DFT results

Task: estimate the DFT (LDA) result for CoP4 (cobalt tetraphosphide) (space group Immm, #71) (remark: doubtful: it includes the strain energy of another functional's geometry).
Answer: ΔHf -0.05 eV per atom

Task: estimate the SevenNet-0 (machine-learned potential) result for hexagonal molybdenum phosphide (uniaxially strained by -1.6% along [0001]).
Answer: strain energy 2.623 meV/atom and σ (uniaxial, tension positive) -3.580 GPa

Q: What does PET-MAD-S 1.6 (machine-learned potential) give for hafnium aluminum nitride (Hf4AlN3) (space group P6_3/mmc, #194) ((0001) biaxial strain, ε = +1%)?
A: The strain energy is 2.640 meV/atom and the average in-plane stress (σxx + σyy)/2 (tensile > 0) is 3.120 GPa.

Q: What does DFT (r2SCAN) give for ordered PbS0.25Se0.25Te0.5 (space group Pmm2, #25) ((010) biaxial strain, ε = +0.8%)?
A: The volume is 31.9 Å³ per atom.